First-principles data

W(CO)₆ adsorbed on the hydroxylated monoclinic HfO₂ (001) surface (7.6 bridging OH/nm²), molecularly adsorbed at 0.95 per nm² by RPBE-D3//r2SCAN+rVV10 (remark: not checked against measurements) => adsorption energy, defined as E(adsorbate/surface) − E(surface) − E(free adsorbate) -0.65 eV
RuCp2 adsorbed on AlN(10-10), with one F on each top Al and one H on each top N, coverage 1.08 per nm², intact by r2SCAN+rVV10 (remark: not checked against measurements) => adsorption energy, defined as E(adsorbate/surface) − E(surface) − E(free adsorbate) -0.57 eV
CHF₃ on hydroxylated w-ZnO(0001) with 5.6 bridge-bonded OH per nm², molecularly adsorbed at 0.92 per nm² by ωB97M-V//r2SCAN+rVV10 (remark: not checked against measurements; the slab has an unscreened polarization field; a bond of the surface opens) => adsorption energy, defined as E(adsorbate/surface) − E(surface) − E(free adsorbate) -0.40 eV
Cl-precovered Mo(110) (8.9 Cl per nm²) with adsorbed CH₃CH₂I, in-plane cell area 1.12 nm² by RPBE//rev-vdW-DF2 (remark: the same calculation in rev-vdW-DF2 missed its lab check on clean surfaces) => energy of adsorption (negative = exothermic) 0.22 eV
SiH3Cl adsorbed on Si-terminated tetragonal MoSi2(112) precovered with 16.9 F per nm², 1.24 nm² cell by RPBE//rev-vdW-DF2 (remark: the same calculation in rev-vdW-DF2 missed its lab check on clean surfaces; the surface itself rearranges; the layer has a lower arrangement that the search missed; may include a further rebuilding of the surface) => energy of adsorption (negative = exothermic) 0.15 eV, E_ads − E_ads(clean surface), positive if weaker 0.01 eV
HCOOH adsorbed on Ir(211) precovered with 1.6 (MeCp) per nm², 1.82 nm² cell by rev-vdW-DF2 (remark: this method missed its lab check on clean surfaces) => energy of adsorption (negative = exothermic) -1.08 eV
CH₃OH adsorbed on the Rh(211) surface with 1.7 preadsorbed Cp ligands per nm², in-plane cell area 1.78 nm² by optB88-vdW//rev-vdW-DF2 (remark: the same calculation in rev-vdW-DF2 missed its lab check on clean surfaces; the search may have missed a lower arrangement of the layer) => energy of adsorption (negative = exothermic) -0.76 eV
MoF₃(ads) on Mo₃Si(110) with Si termination and a precoverage of 17.7 Si/nm², in-plane cell area 1.35 nm² by RPBE//rev-vdW-DF2 (remark: the same calculation in rev-vdW-DF2 missed its lab check on clean surfaces; an adsorbed state may be short-lived; the search may have missed a lower arrangement of the layer) => energy of adsorption (negative = exothermic) -1.98 eV, E_ads − E_ads(clean surface), positive if weaker 0.62 eV
GaMe3 adsorbed on zinc-blende ZnS(110), with one H2S for each top Zn, a third of them split into SH and H, molecularly adsorbed at 0.82 per nm² by rev-vdW-DF2//r2SCAN+rVV10 (remark: not checked against measurements) => adsorption energy, defined as E(adsorbate/surface) − E(surface) − E(free adsorbate) -0.66 eV
W(NtBu)2(NMe2)2 adsorbed on Si(100)-(2×1), with one NH2 and one H on each dimer, and every NH2 on the same side of the row, molecularly adsorbed at 0.42 per nm² by ωB97M-V//r2SCAN+rVV10 (remark: not checked against measurements) => adsorption energy, defined as E(adsorbate/surface) − E(surface) − E(free adsorbate) -0.89 eV
Ni(iPr-dad)2 adsorbed on Ni/Si-terminated NiSi(111) precovered with 2.6 H per nm², 1.54 nm² cell, iPr-dad: 1,4-diisopropyl-1,4-diazabutadiene by rev-vdW-DF2 (remark: this method missed its lab check on clean surfaces) => energy of adsorption (negative = exothermic) -1.32 eV
F adatom on Si-terminated PtSi(011) (axes b < a < c) at an Pt precoverage of 12.7 nm⁻², in-plane cell area 1.58 nm² by rev-vdW-DF2 (remark: this method missed its lab check on clean surfaces; the surface itself rearranges; the layer has a lower arrangement that the search missed; the layer is metastable) => energy of adsorption (negative = exothermic) -5.07 eV
SiH₂Cl₂ on Si-terminated NiSi₂(111) with 15.6 Ni atoms per nm² preadsorbed, in-plane cell area 1.15 nm² by optB88-vdW//rev-vdW-DF2 (remark: the same calculation in rev-vdW-DF2 missed its lab check on clean surfaces; an adsorbed state may be short-lived; it may split as it lands) => energy of adsorption (negative = exothermic) -1.65 eV
NH₃ adsorbed on C₂H₅-precovered Ru(0001) with 3.9 C₂H₅ per nm², in-plane cell area 1.02 nm² by optB88-vdW//rev-vdW-DF2 (remark: the same calculation in rev-vdW-DF2 missed its lab check on clean surfaces) => energy of adsorption (negative = exothermic) -0.77 eV, E_ads − E_ads(clean surface), positive if weaker 0.39 eV